* calcium azide (Ca(N3)2) (Fddd): r2SCAN meta-GGA theoretical Kane energy parameter of the lowest vertical band-to-band transition 0.01 eV
* dysprosium vanadium oxide Dy2VO5 (P2_1/c): r2SCAN+U (remark: 4f levels left out) theoretical Kane energy parameter of the lowest vertical band-to-band transition 0.00 eV, theoretical offset of the absorption edge above E_g 0.17 eV, Δn at 589 nm 0.138, 589 nm refractive index 2.21
* YSb3Te6 (P2_1/m): r2SCAN+D4 theoretical Kane energy parameter of the lowest vertical band-to-band transition 0.07 eV
* CaZr(BO3)2 (R-3): r2SCAN meta-GGA theoretical Kane energy parameter of the lowest vertical band-to-band transition 0.22 eV
* beta-iron(II) molybdate: r2SCAN+U theoretical Kane energy parameter of the lowest vertical band-to-band transition 0.01 eV, theoretical offset of the absorption edge above E_g 0.29 eV, Δn at 589 nm 0.167, 589 nm refractive index 2.48
* calcium tin iodide CaSnI4 (C2/m), gap: HSE06, wavelength: 248, thickness: 500: r2SCAN meta-GGA theoretical Kane energy parameter of the lowest vertical band-to-band transition 1.46 eV
* Ba2GeTe2Se2 (P21/m): r2SCAN meta-GGA theoretical Kane energy parameter of the lowest vertical band-to-band transition 0.39 eV
* In3PTe3 (Pmn2_1): r2SCAN+rVV10 theoretical Kane energy parameter of the lowest vertical band-to-band transition 0.84 eV, theoretical offset of the absorption edge above E_g 0.84 eV
* InAlSeS2 (P6_1): r2SCAN+rVV10 theoretical Kane energy parameter of the lowest vertical band-to-band transition 0.86 eV
* tantalum vanadium oxide TaVO4 (I4_1md): r2SCAN+U theoretical Kane energy parameter of the lowest vertical band-to-band transition 0.26 eV, theoretical offset of the absorption edge above E_g 0.11 eV, Δn at 589 nm 0.265, 589 nm refractive index 2.26
* Zn8Te7S (F-43m): r2SCAN meta-GGA theoretical Kane energy parameter of the lowest vertical band-to-band transition 3.29 eV
* scandium gallium oxide ScGaO3 (C2/m), gap: HSE06, wavelength: 589, thickness: 500: r2SCAN meta-GGA theoretical Kane energy parameter of the lowest vertical band-to-band transition 1.77 eV